Q: What does optB88-vdW give for Ru₃SiZn₂ in Cmmm, No. 65?
A: The density of states within about 0.2 eV of the Fermi energy is 0.980 states/eV per atom.

Q: What does MS0 give for Ca₃Pd₂ in Immm, No. 71?
A: The density of states within about 0.2 eV of the Fermi energy is 0.457 states/eV per atom.

Task: estimate the DFT-HSE06 result for Ta5Pt in C2/m (+0.75% biaxial strain in the (100) plane).
Answer: density of states within about 0.2 eV of the Fermi energy 0.505 states/eV per atom, strain energy 1.892 meV per atom and mean in-plane stress σ_∥ (positive = tensile) 2.268 GPa

Task: estimate the DFT-r2SCAN result for IrPdSi in F4̄3m, No. 216.
Answer: density of states within about 0.2 eV of the Fermi energy 0.345 states/eV per atom, avg. Fermi velocity v_F 8.713 10⁵ m/s, Voigt–Reuss–Hill shear modulus 83.78 GPa, VRH Young's modulus 224.1 GPa, stiffness matrix element C11 417.3 GPa and stiffness matrix element C12 135.6 GPa

Task: estimate the HSEsol result for Au₂Si₂Y in I4/mmm, No. 139.
Answer: density of states within about 0.2 eV of the Fermi energy 0.189 states/eV per atom

Task: estimate the TM result for Ni₂RhZn₃ in P4/mmm, No. 123.
Answer: density of states within about 0.2 eV of the Fermi energy 0.348 states/eV per atom

Task: estimate the OFR2 result for LaTiPt2Zn in I-4m2 (+2.25% biaxial strain in the (100) plane).
Answer: density of states within about 0.2 eV of the Fermi energy 0.983 states/eV per atom

Task: estimate the DFT-PBEsol result for GaMgPd₂ in Fm3̄m, No. 225.
Answer: density of states within about 0.2 eV of the Fermi energy 0.394 states/eV per atom, avg. Fermi velocity v_F 8.663 10⁵ m/s, intraband plasma frequency ω_p (isotropic average) 7.625 eV and direction-averaged ρλ 7.887 10⁻¹⁶ Ω m²

Task: estimate the DFT-HSE06 result for RuTiAl in I4mm (+2.25% shear strain between [110] and [001]).
Answer: density of states within about 0.2 eV of the Fermi energy 0.174 states/eV per atom, DOS spin polarization near E_F 94.66 % and maximum local spin moment 0.691 μ_B

Q: What does TM give for Al₅Ti₃ in Pmmm, No. 47?
A: The density of states within about 0.2 eV of the Fermi energy is 0.575 states/eV per atom.

Q: What does DFT-PBEsol give for Ag₇P in Fm3̄m, No. 225 (remark: doubtful)?
A: The density of states within about 0.2 eV of the Fermi energy is 0.282 states/eV per atom.

Q: What does optB88-vdW give for PdTa in P4/nmm, No. 129?
A: The density of states within about 0.2 eV of the Fermi energy is 0.600 states/eV per atom and the avg. Fermi velocity v_F is 4.302 10⁵ m/s.

Task: estimate the r2SCAN+rVV10+SOC result for In₂IrRh in P4/mmm, No. 123.
Answer: density of states within about 0.2 eV of the Fermi energy 0.410 states/eV per atom and avg. Fermi velocity v_F 4.844 10⁵ m/s

Task: estimate the DFT-HSE06 result for Ba₂O₄W in I4/mmm, No. 139.
Answer: density of states within about 0.2 eV of the Fermi energy 0.228 states/eV per atom, Voigt–Reuss–Hill shear modulus 65.91 GPa, VRH Young's modulus 170.7 GPa, stiffness matrix element C11 316.7 GPa, stiffness matrix element C12 95.69 GPa and stiffness matrix element C13 69.07 GPa

Q: What does DFT-PBEsol give for CaGa₂Pd₂Sr in P3̄m1, No. 164 (constrained to the SrCaAu₂Ga₂ lattice)?
A: The density of states within about 0.2 eV of the Fermi energy is 0.645 states/eV per atom.

Task: estimate the r2SCAN-L result for Cu₅Ge in R32, No. 155 (+0.8% biaxial strain parallel to (0001)).
Answer: density of states within about 0.2 eV of the Fermi energy 0.297 states/eV per atom, strain energy 1.305 meV per atom and mean in-plane stress σ_∥ (positive = tensile) 1.798 GPa

Task: estimate the optB88-vdW result for HfPdSi₂Zn in I4̄m2, No. 119.
Answer: density of states within about 0.2 eV of the Fermi energy 0.313 states/eV per atom

Q: What does rev-vdW-DF2 give for Pd2InGa in Fm-3m (on the lattice of Pd2InAl)?
A: The density of states within about 0.2 eV of the Fermi energy is 0.352 states/eV per atom and the avg. Fermi velocity v_F is 8.914 10⁵ m/s.

Task: estimate the DFT-HSE06 result for AlTe in Fm-3m (+1.5% uniaxial strain along [001]).
Answer: density of states within about 0.2 eV of the Fermi energy 0.408 states/eV per atom, avg. Fermi velocity v_F 10.16 10⁵ m/s, strain energy 1.601 meV per atom and uniaxial stress (+ tensile, − compressive) 0.707 GPa

Q: What does optB86b-vdW give for Fe₂Ga₂S₅ in P3̄m1, No. 164 (+2.4% strain along [112̄0], no Poisson relaxation) (remark: not the ground state)?
A: The density of states within about 0.2 eV of the Fermi energy is 0.913 states/eV per atom, the DOS spin polarization near E_F is -67.03 % and the maximum local spin moment is 3.257 μ_B.

Task: estimate the WC result for GeNbTa in Fmmm, No. 69.
Answer: density of states within about 0.2 eV of the Fermi energy 0.646 states/eV per atom

Q: What does DFT-HSE06 give for tantalum monocarbide (TaC) in P6̄2m, No. 189 (constrained to the TaN lattice)?
A: The density of states within about 0.2 eV of the Fermi energy is 0.358 states/eV per atom.

Q: What does DFT-HSE06 give for Be₅Ti in P6/mmm, No. 191 (constrained to the Be₅Hf lattice)?
A: The density of states within about 0.2 eV of the Fermi energy is 0.252 states/eV per atom.

Task: estimate the DFT-r2SCAN result for CoPTi₂ in Amm2, No. 38.
Answer: density of states within about 0.2 eV of the Fermi energy 1.086 states/eV per atom, avg. Fermi velocity v_F 2.060 10⁵ m/s, intraband plasma frequency ω_p (isotropic average) 3.342 eV and direction-averaged ρλ 10.37 10⁻¹⁶ Ω m²